DFT results

According to HSE06, Y3TaSe7 [Cmcm] (remark: doubtful: it includes the strain energy of another functional's geometry) has a formation energy of -1.59 eV atom⁻¹.
At the WC level, YTiPt₄Al₂ [P-6m2] (at the lattice parameters of YScPt₄Al₂) shows a near-Fermi-level density of states (DOS, window half-width ≈ 0.2 eV) of 0.651 states/eV per atom.